Simulation summary

hexagonal gallium nitride, N interstitial (N_i), charge +2, spin 1/2, about C1 symmetry, nucleus: Ga with 4 N at 1.92 to 1.95 Å, 5.38 Å from the atom with the most spin by r²SCAN on HSE06 geometries → quadrupole coupling eQVzz/h of ⁶⁹Ga -10.1 MHz, net spin on the atom (in its Voronoi cell) 0.003 electrons
β-gallium oxide in C2/m, monoclinic, complex formed by the Ga vacancy and F replacing O (V_Ga–F_O), charge +1, spin 3/2, on the Ga site with 4 O at a mean 1.84 Å and the O site with 3 Ga at a mean 1.91 Å, about Cs symmetry, nucleus: Ga with 6 O at 1.91 to 2.12 Å, 4.51 Å from the atom with the most spin by r²SCAN on HSE06 geometries (remark: the ground state is unsure) → quadrupole coupling eQVzz/h of ⁶⁹Ga 12.5 MHz, net spin on the atom (in its Voronoi cell) -0.007 electrons
IGZO in P2/m, monoclinic, Mn replacing Ga (Mn_Ga), Ga and Zn ordered in rows, charge +1, spin 3/2, about Cs symmetry, nucleus: Ga with 5 O at 1.86 to 2.17 Å, 3.36 Å from the atom with the most spin, mean of 2 alike by hybrid DFT (HSE06) → quadrupole coupling eQVzz/h of ⁶⁹Ga 10.7 MHz, field-gradient asymmetry η 0.88, net spin on the atom (in its Voronoi cell) 0.007 electrons, net s spin on the atom (in its PAW sphere) 0.004 electrons, net p spin on the atom (in its PAW sphere) 0.005 electrons, net d spin on the atom (in its PAW sphere) 0.001 electrons